Computed values

* NiB2O4 (C2/c), spins 90° spiral: WC maximum site-projected spin moment 1.577 μB, magnetic energy difference E − E(FM start) 1.348 meV per Ni atom
* SnCl2F (I4/mmm): HSE06 effective mass of electrons 0.31 m_0
* SrAg2S2 (C2/c): SevenNet-l3i5 (machine-learned potential) lowest zone-centre optic mode frequency (negative when imaginary) 19.83 cm^-1
* ScMg3AlO6 (R3m): MACE-MPA-0 (machine-learned potential) lowest zone-centre optic mode frequency (negative when imaginary) 82.78 cm^-1